First-principles data

* CaO7Sn2Zr (space group C2, monoclinic): DSH calculated energy band gap 6.17 eV
* GaB2P3 (space group P3m1): HISS calculated energy band gap 1.00 eV
* Ir2RhCu (space group P4mm): PET-OMat-S (machine-learned potential) bulk modulus 243 GPa
* Al5In2Sb7 (space group R3m, rhombohedral): r2SCAN (remark: without LO-TO splitting) top zone-centre optical mode 327 1/cm
* InAl4PAs4 (space group R3m), +0.75% uniaxial strain along [0001]: PBEsol (remark: doubtful) average high-frequency dielectric constant 10.06, n_∞ (orientational average) 3.172
* IrNi2RuSi2 (space group P4mm, tetragonal): r2SCAN calculated energy band gap 0.00 eV
* F2HNa3 (space group Immm, orthorhombic), -0.8% uniaxial strain along [001]: r2SCAN lattice parameter a 3.298 Å, unit cell dimension b 4.647 Å, unit cell dimension c 9.790 Å, D_calc 2.390 g/cc, mean NN distance 2.303 Å, minimum first-shell distance around H 2.324 Å
* BeCdGeSO3 (space group P1): PBEsol (remark: doubtful: the cell and its end members may not have kept one structure) E_mix (ref. BeCdGeO4 and BeCdGeS4, both I-4) 7.080 meV/atom